| Formula | Case | Functional | Remark | Result |
|---|---|---|---|---|
| bare TiN(100) | Mo(CO)6 adsorbed on a full inhibitor layer of iodoethane (bound by EtI → C2H5* + I*; 1.7 per nm²), less one molecule per cell,, 1.78 nm² cell | transition-state theory on r2SCAN+rVV10 | not checked against measurements; its electronic state is in doubt; with estimated vibrations | Arrhenius activation energy for molecular desorption (250 °C) 1.47 eV; log10(ν_des / s⁻¹) for desorption of the intact molecule at 250 °C 18.9; log10[k_des,mol (s⁻¹)] at 150 °C 1.3; log10[k_des,mol (s⁻¹)] at 250 °C 4.7; log10[k_des,mol (s⁻¹)] at 350 °C 7.0 |
| clean tungsten (110) surface | MoF6 adsorbed on a full inhibitor layer of butanal (bound by butanal → C4H7O* + ½ H2; 4.0 per nm²), less one molecule per cell,, slab cell with a surface area of 1.48 nm² | transition-state theory on optB88-vdW//r2SCAN+rVV10 | not checked against measurements; with estimated vibrations | Arrhenius activation energy for molecular desorption (400 °C) 2.78 eV; log10[k_des,mol (s⁻¹)] at 250 °C -10.3; log10[k_des,mol (s⁻¹)] at 400 °C -4.3; log10[k_des,mol (s⁻¹)] at 550 °C -0.5 |
| amorphous HfO2 surface with 6.7 F atoms per nm² | MoCl5 adsorbed on a full inhibitor layer of (dimethylamino)trimethylsilane (bound by SiMe3(NMe2) + F* → C2H6N* + SiC3H9F; 2.5 per nm²), slab cell with a surface area of 1.19 nm² | transition-state theory on HSE06-D3(BJ)//r2SCAN+rVV10 | not checked against measurements; one patch of a glass that a learned potential made; the slab has a lower form; with estimated vibrations | Arrhenius activation energy for molecular desorption (400 °C) 1.07 eV; log10[k_des,mol (s⁻¹)] at 250 °C 6.2; log10[k_des,mol (s⁻¹)] at 400 °C 8.5; log10[k_des,mol (s⁻¹)] at 550 °C 9.9 |
| clean rhodium (111) surface | HfCl4 adsorbed on a full inhibitor layer of aniline (bound by aniline → C6H6N* + ½ H2; 3.0 per nm²), less one molecule per cell,, slab cell with a surface area of 0.99 nm² | transition-state theory on optB88-vdW//r2SCAN+rVV10 | not checked against measurements; its electronic state is in doubt; r2SCAN+rVV10's magnetism here may be an artefact; the inhibitors move aside, over an unknown barrier; with estimated vibrations | Arrhenius activation energy for molecular desorption (250 °C) 1.56 eV; log10[k_des,mol (s⁻¹)] at 150 °C -1.1; log10[k_des,mol (s⁻¹)] at 250 °C 2.5; log10[k_des,mol (s⁻¹)] at 350 °C 4.9 |
| clean copper (111) surface | HfCl4 adsorbed on a full inhibitor layer of phenol (bound by phenol → C6H5O* + ½ H2; 4.7 per nm²), less one molecule per cell,, slab cell with a surface area of 1.48 nm² | transition-state theory on optB88-vdW//r2SCAN+rVV10 | not checked against measurements; the inhibitors move aside, over an unknown barrier; with estimated vibrations | Arrhenius activation energy for molecular desorption (250 °C) 0.59 eV; log10[k_des,mol (s⁻¹)] at 150 °C 9.8; log10[k_des,mol (s⁻¹)] at 250 °C 11.1; log10[k_des,mol (s⁻¹)] at 350 °C 12.0 |
| amorphous SiO2 with 4.1 OH per nm², carrying the product of O-H* + Mo(MeCp)(CO)2(NO) → O-Mo(CO)2(NO)* + MeCpH | H2 adsorbed, slab cell with a surface area of 1.45 nm² | transition-state theory on HSE06-D3(BJ)//r2SCAN+rVV10 | not checked against measurements; one patch of a glass that a learned potential made; the slab has a lower form | Arrhenius activation energy for molecular desorption (250 °C) 0.21 eV; log10[k_des,mol (s⁻¹)] at 150 °C 12.4; log10[k_des,mol (s⁻¹)] at 250 °C 12.9 |
| Si(100)-(2×1), with one H on each dimer atom, carrying the product of Si-H* + Ru(C6H6)(chd) → Si-Ru(C6H6)(chd·H)* | H2 adsorbed, 1.18 nm² cell | transition-state theory on ωB97M-V//r2SCAN+rVV10 | not checked against measurements | Arrhenius activation energy for molecular desorption (250 °C) 0.02 eV; log10[k_des,mol (s⁻¹)] at 150 °C 12.1; log10[k_des,mol (s⁻¹)] at 250 °C 12.1; log10[k_des,mol (s⁻¹)] at 350 °C 12.1; log10[k_des,mol (s⁻¹)] at 450 °C 12.1 |
| a-Si3N4 with 4.3 F/nm² and 4.3 NH/nm² | methoxo(methyl)bis(methylcyclopentadienyl)hafnium adsorbed, slab cell with a surface area of 1.16 nm² | transition-state theory on ωB97M-V//r2SCAN+rVV10 | not checked against measurements; one patch of a glass that a learned potential made; the slab has a lower form | Arrhenius activation energy for molecular desorption (250 °C) 1.03 eV; log10[k_des,mol (s⁻¹)] at 150 °C 6.6; log10[k_des,mol (s⁻¹)] at 250 °C 9.0; log10[k_des,mol (s⁻¹)] at 350 °C 10.6; log10[k_des,mol (s⁻¹)] at 450 °C 11.7 |
| clean ruthenium (10-10) surface | MoCl5 adsorbed on a full inhibitor layer of (dimethylamino)trimethylsilane (bound by SiMe3(NMe2) → SiC5H14N* + ½ H2; 2.2 per nm²), slab cell with a surface area of 0.92 nm² | transition-state theory on optB88-vdW//r2SCAN+rVV10 | not checked against measurements; its electronic state is in doubt; r2SCAN+rVV10's magnetism here may be an artefact; with estimated vibrations | Arrhenius activation energy for molecular desorption (400 °C) 4.95 eV; log10[k_des,mol (s⁻¹)] at 250 °C -28.6; log10[k_des,mol (s⁻¹)] at 400 °C -18.0; log10[k_des,mol (s⁻¹)] at 550 °C -11.2 |
| a-MoO3 with 4.1 OH/nm² (Mo native oxide model) | tricarbonyl(trimethylenemethane)ruthenium adsorbed on a full inhibitor layer of aniline (bound by aniline + OH* → C6H6N* + H2O; 2.7 per nm²), less one molecule per cell,, slab cell with a surface area of 1.46 nm² | transition-state theory on optB88-vdW//r2SCAN+rVV10 | not checked against measurements; one patch of a glass that a learned potential made; with estimated vibrations | Arrhenius activation energy for molecular desorption (250 °C) 1.10 eV; log10[k_des,mol (s⁻¹)] at 150 °C 4.4; log10[k_des,mol (s⁻¹)] at 250 °C 6.9; log10[k_des,mol (s⁻¹)] at 350 °C 8.6 |
| amorphous Al2O3 with 7.2 F per nm² | HfCl4 adsorbed on a full inhibitor layer of (dimethylamino)trimethylsilane (bound by SiMe3(NMe2) → SiMe3(NMe2)*; 0.9 per nm²), 1.11 nm² cell | transition-state theory on r2SCAN+rVV10 | not checked against measurements; one patch of a glass that a learned potential made; the slab has a lower form; with estimated vibrations | Arrhenius activation energy for molecular desorption (250 °C) 1.36 eV; log10(ν_des / s⁻¹) for desorption of the intact molecule at 250 °C 17.6; log10[k_des,mol (s⁻¹)] at 150 °C 1.3; log10[k_des,mol (s⁻¹)] at 250 °C 4.5; log10[k_des,mol (s⁻¹)] at 350 °C 6.6 |
| native oxide of tungsten, modeled as amorphous WO3 with 4.1 OH per nm² | HfCl4 adsorbed on a full inhibitor layer of trimethoxy(propyl)silane (bound by Si(nPr)(OMe)3 + H* → SiC5H13O2* + CH4O; 2.0 per nm²), less one molecule per cell,, slab cell with a surface area of 1.46 nm² | transition-state theory on r2SCAN+rVV10 | not checked against measurements; one patch of a glass that a learned potential made; with estimated vibrations | Arrhenius activation energy for molecular desorption (250 °C) 1.60 eV; log10(ν_des / s⁻¹) for desorption of the intact molecule at 250 °C 17.8; log10[k_des,mol (s⁻¹)] at 150 °C -1.3; log10[k_des,mol (s⁻¹)] at 250 °C 2.4; log10[k_des,mol (s⁻¹)] at 350 °C 4.8 |
| clean molybdenum (110) surface | MoCl5 adsorbed on a full inhibitor layer of phenylphosphonic acid (bound by PhPO3H2 → PC6H6O3* + ½ H2; 2.0 per nm²), slab cell with a surface area of 1.54 nm² | transition-state theory on r2SCAN+rVV10 | not checked against measurements; each molecule is taken to wait as the bound ion; the adsorbed precursor is ionized, so this holds only at about one per cell; with estimated vibrations | Arrhenius activation energy for molecular desorption (400 °C) 2.70 eV; log10(ν_des / s⁻¹) for desorption of the intact molecule at 400 °C 16.8; log10[k_des,mol (s⁻¹)] at 250 °C -9.2; log10[k_des,mol (s⁻¹)] at 400 °C -3.4; log10[k_des,mol (s⁻¹)] at 550 °C 0.3 |
| bare cubic TaN(100), distorted | dichlorobis(cyclopentadienyl)hafnium adsorbed, 1.54 nm² cell | transition-state theory on r2SCAN+rVV10 | not checked against measurements; a structure isn't fully relaxed; its electronic state is in doubt; the ideal slab's distortion is peculiar to this cell | Arrhenius activation energy for molecular desorption (250 °C) 2.61 eV; log10(ν_des / s⁻¹) for desorption of the intact molecule at 250 °C 18.6; log10[k_des,mol (s⁻¹)] at 150 °C -12.5; log10[k_des,mol (s⁻¹)] at 250 °C -6.6; log10[k_des,mol (s⁻¹)] at 350 °C -2.5; log10[k_des,mol (s⁻¹)] at 450 °C 0.3 |